Calculated properties

pristine Mo(110), surface Mo atom (bonded to 10 Mo, and to Xe of the adsorbate; level with the adsorbate-free surface's top heavy atom) beside reacted XeF2 (split into Xe (on Mo) and 2 × F (on Mo)), coverage 0.89 per nm²
functional: r2SCAN ΔSCF on r2SCAN+rVV10 geometries
remark: its lab check passed, but had no case like this; other products may be lower
Mo 3d5/2 BE (vs. E_F, one-point calibration to experiment): 227.62 eV
ΔBE(Mo 3d5/2) vs. the substrate peak: -0.28 eV
ΔBE_initial(Mo 3d5/2) vs. substrate peak: -0.12 eV
Mo 3d5/2 final-state shift vs. the substrate line: -0.16 eV